Computed values

compound & case & theory & remark & ε(+2/0) − E_VBM, Al₀.₂₅Ga₀.₇₅N [eV] \\
\hline
N_O substitutional defect near the Al₂O₃/Al₀.₂₅Ga₀.₇₅N(0001) interface & N-face (0001̄) Al₀.₂₅Ga₀.₇₅N/a-Al₂O₃ interface 2, site 2.9 Å into the Al₂O₃, bonded to 3 Al & TASK & one site in one model; not converged with the cell's size; its depth differs with its charge; the same calculation in HSE06 missed its lab check & 0.24 \\